## m-ZrO2 (111) slab in vacuum (P21/c, 3 cation layers), in-plane lattice constants optimized, areas taken before relaxation, unpassivated
one-shot HSE06 on r²SCAN+rVV10 orbitals and geometries results
remark: not checked against measurements; the k-mesh can miss a band edge
EA (bulk band edge, mean of both faces): 2.66 eV

## a free-standing (010) film of 6 cation layers cut from non-polar orthorhombic (Pbcn) HfO2, indexed on a 4.9 × 5.7 × 5.2 Å cell, bare
one-shot HSE06 on r²SCAN+rVV10 orbitals and geometries results
remark: not checked against measurements; the k-mesh can miss a band edge
EA (bulk band edge, mean of both faces): 1.98 eV

## m-Hf0.5Zr0.5O2 (-111) slab in vacuum (P21/c, 2 cation layers), Hf/Zr/Hf/Zr plane sequence, 4 O replaced per side per 44 Å² cell, with 2 F for every O removed
HSE06 on r²SCAN+rVV10 geometries results
remark: not checked against measurements; it may have no barrier to the lower form; only metastable; the k-mesh can miss a band edge
bulk-based electron affinity of the surface with the higher vacuum level: 5.77 eV
depth of the bulk conduction band minimum below vacuum on the lower-vacuum-level side: 5.19 eV